| Crystal | System | Theory | Remark | Result |
|---|---|---|---|---|
| reaction Co(tmeda)Cl2* → Co(CH3N(CH2)CH2CH2N(CH3)CH3)Cl2* + H* on Co/Si-terminated CoSi(100) precovered with 2.6 N(CH3)2 per nm² | 1.56 nm² cell, tmeda: tetramethylethylenediamine | optB88-vdW//rev-vdW-DF2 | the same calculation in rev-vdW-DF2 missed its lab check on clean surfaces' barriers; an adsorbed state may be short-lived; the barrier may be far too high, as the path may not begin at the reactant's lowest pose | activation energy from the adsorbed reactant 1.64 eV |
| reaction Al(N(CH3)2)2* → Al(N(CH3)2)* + N(CH3)2* on Al-terminated θ-CuAl2(001) precovered with 13.7 O per nm² | surface cell area 1.46 nm² | r2SCAN+rVV10//rev-vdW-DF2 | the same calculation in rev-vdW-DF2 missed its lab check on clean surfaces' barriers; the surface itself rearranges; the layer rearranges into a lower form than its reference; the layer has a lower arrangement that the search missed; the saddle has no imaginary mode on a rigid slab; counts from the reactant's rearranged layer; may include a further rebuilding of the surface | activation energy from the adsorbed reactant 0.12 eV |
| reaction Al(N(CH3)2)2Br* → Al(N(CH3)2)Br* + N(CH3)2* on Al-terminated D023-ZrAl3(110) | - | RPBE//rev-vdW-DF2 | - | activation energy from the adsorbed reactant 0.60 eV; transition-state level on the energy profile, with the gas-phase reactant as zero -0.90 eV |
| Ir(CH3C(O)CHC(CH2)O)(C2H4)2(ads) → Ir(C2H4)2(ads) + CH3C(O)CHC(CH2)O(ads) on Ir(100) | - | RPBE//rev-vdW-DF2 | a bond is so stretched that an adsorbate may be little more than its pieces; the barrier may be too low, as DFT didn't follow the whole path | activation energy from the adsorbed reactant 0.39 eV |
| AlH(CH3)2Cl* dissociation into AlH(CH3)Cl* and CH3* on the Al/Ru-terminated RuAl(110) surface | - | r2SCAN+rVV10//rev-vdW-DF2 | the same calculation in rev-vdW-DF2 missed its lab check; only an estimate, as no saddle converged; the slab's lower magnetic state isn't used; further bonds break past the saddle | activation energy from the adsorbed reactant 0.07 eV |
| the reaction MoO2I2* → MoO2I* + I* on Mo(321) precovered with 5.4 Al per nm² | 1.11 nm² cell | RPBE//rev-vdW-DF2 | it may split as it lands | activation energy from the adsorbed reactant 0.33 eV |
| the reaction RuF5* → RuF4* + F* on Ru/Si-terminated CsCl-type RuSi(110) precovered with 16.5 Ru per nm² | 0.97 nm² cell | RPBE//rev-vdW-DF2 | the program warned about an electronic state; it may split as it lands | activation energy from the adsorbed reactant 0.30 eV |
| splitting of adsorbed cyclo[CH(SiH2)CHCHCHCH] into adsorbed Cp and adsorbed SiH2 on the Si/Ti-terminated (0001) facet of Ti5Si3 | - | RPBE//rev-vdW-DF2 | the program warned about an electronic state | activation energy from the adsorbed reactant 0.73 eV |
| reaction NiCp(NO)* → Ni(NO)* + (Cp)* on Si-terminated NiSi2(111) precovered with 15.6 Ni per nm² | surface cell area 1.15 nm² | rev-vdW-DF2 | this method missed its lab check on clean surfaces' barriers; the surface itself rearranges | activation energy from the adsorbed reactant 0.55 eV; transition-state level on the energy profile, with the gas-phase reactant as zero -2.04 eV |
| the reaction Ru(chd)(CO)3* → Ru(chd)(CO)2* + CO* on Ru(10-15) precovered with 5.9 CO per nm² | 1.69 nm² cell, chd: 1,3-cyclohexadiene | rev-vdW-DF2 | this method missed its lab check on clean surfaces' barriers | activation energy from the adsorbed reactant 0.12 eV |
| SiH3Cl* dissociation into SiH2Cl* and H* on Si-terminated Mo3Si(110) with 7.4 preadsorbed Br atoms per nm² | surface cell area 1.35 nm² | r2SCAN+rVV10//rev-vdW-DF2 | the same calculation in rev-vdW-DF2 missed its lab check on clean surfaces' barriers; the layer rearranges into a higher form than its reference, and a lower one may exist | activation energy from the adsorbed reactant 0.88 eV; Ea,rev (from separately adsorbed products) 0.53 eV; transition-state level on the energy profile, with the gas-phase reactant as zero 0.60 eV |
| TiI4* dissociation into TiI3* and I* on Al-terminated Al3Ti(110) with 17.1 preadsorbed H atoms per nm² | surface cell area 1.4 nm² | RPBE//rev-vdW-DF2 | the surface itself rearranges; the layer rearranges into a higher form than its reference, and a lower one may exist; an adsorbed state may be short-lived; it may split as it lands; the search may have missed a lower arrangement of the layer; the reactant is unbound in this method, so this means little; the top lies below the separated reactants or products | activation energy from the adsorbed reactant -0.31 eV |
| CH2C(OH)CHCO* dissociation to CH2C(O)CHCO* + H* at the (111) surface of platinum | - | r2SCAN+rVV10//rev-vdW-DF2 | the same calculation in rev-vdW-DF2 missed its lab check | activation energy from the adsorbed reactant 0.63 eV; transition-state level on the energy profile, with the gas-phase reactant as zero -2.74 eV |
| Ta(CH3O)2(NH2)* isomerization to Ta(CH3OH)(CH3O)(NH)* on ε-TaN(10-11) (N termination) | - | r2SCAN+rVV10//rev-vdW-DF2 | the same calculation in rev-vdW-DF2 missed its lab check | activation energy from the adsorbed reactant 1.50 eV |
| the reaction Si2Cl6* → SiCl2SiCl3* + Cl* on Si-terminated TaSi2(10-12) precovered with 6.5 Br per nm² | 1.53 nm² cell | RPBE//rev-vdW-DF2 | the barrier may be too high, as the path starts above the reactants' lowest state; the layer rearranges into a higher form than its reference, and a lower one may exist; DFT didn't follow the whole path; the reactant is unbound in this method, so this means little | activation energy from the adsorbed reactant 3.39 eV |
| Al-terminated Ni2Al3(10-11) surface reaction Cp → cyclo[CCHCHCHCH] + H (all species adsorbed) | - | r2SCAN+rVV10//rev-vdW-DF2 | the same calculation in rev-vdW-DF2 missed its lab check; a much lower path may exist | activation energy from the adsorbed reactant 1.54 eV |
| CH3NCH2(ads) → CH3NCH(ads) + H(ads) on Al-terminated NiAl(100) | - | rev-vdW-DF2 | this method missed its lab check | activation energy from the adsorbed reactant 0.65 eV; transition-state level on the energy profile, with the gas-phase reactant as zero -2.05 eV |
| dissociation of adsorbed SiH2CH3 into adsorbed SiHCH3 and H on Si/Ti-terminated C54 TiSi2(131) (a < b < c setting) | - | RPBE//rev-vdW-DF2 | - | activation energy from the adsorbed reactant 0.35 eV |
| reaction SiH3Cl* → SiH2Cl* + H* on Si-terminated IrSi(011) (axes b < a < c) precovered with 4.4 PF3 per nm² | surface cell area 1.57 nm² | optB88-vdW//rev-vdW-DF2 | the same calculation in rev-vdW-DF2 missed its lab check on clean surfaces' barriers | activation energy from the adsorbed reactant 0.30 eV; Ea,rev (from separately adsorbed products) 0.77 eV; transition-state destabilisation relative to the clean surface, both energies referenced to the gas (positive = less stable) 0.28 eV |
| reaction Rh(CH2CHCH2)(CO)2* → Rh(CH2CHCH)(CO)2* + H* on Si-terminated MnP-type RhSi(011) (axes b < a < c) precovered with 12.6 H per nm² | surface cell area 1.58 nm² | rev-vdW-DF2 | this method missed its lab check on clean surfaces' barriers; the layer rearranges into a higher form than its reference, and a lower one may exist | activation energy from the adsorbed reactant 1.98 eV; transition-state level on the energy profile, with the gas-phase reactant as zero 0.29 eV; transition-state destabilisation relative to the clean surface, both energies referenced to the gas (positive = less stable) 1.73 eV |
| the reaction SiHN(CH3)2* → N(CH3)2* + SiH* on Ni/Si-terminated NiSi(010) (axes b < a < c) | - | r2SCAN+rVV10//rev-vdW-DF2 | the same calculation in rev-vdW-DF2 missed its lab check | activation energy from the adsorbed reactant 0.35 eV |
| CH3CCHCCH2* → CH3CCHCCH* + H* on the Sc/Si-terminated ScSi(010) surface (lattice constants c < a < b) | - | RPBE//rev-vdW-DF2 | - | activation energy from the adsorbed reactant 0.79 eV |
| the reaction AlCl3* → AlCl2* + Cl* on Al-terminated γ-TiAl(110) precovered with 8.8 Cl per nm² | 1.37 nm² cell | optB88-vdW//rev-vdW-DF2 | the same calculation in rev-vdW-DF2 missed its lab check on clean surfaces' barriers; the surface itself rearranges; the layer rearranges into a higher form than its reference, and a lower one may exist; an adsorbed state may be short-lived; the layer has a lower arrangement that the search missed; the search may have missed a lower arrangement of the layer; may include a further rebuilding of the surface; the layer is metastable; only an estimate, as no saddle converged | activation energy from the adsorbed reactant 1.20 eV |
| the reaction Co(tmeda)Cl2* → CoCl2* + tmeda* on Si-terminated CoSi2(111) precovered with 5.4 CH3 per nm² | 1.49 nm² cell, tmeda: tetramethylethylenediamine | RPBE//rev-vdW-DF2 | the surface itself rearranges; DFT didn't follow the whole path | activation energy from the adsorbed reactant 1.14 eV; transition-state destabilisation relative to the clean surface, both energies referenced to the gas (positive = less stable) 1.05 eV |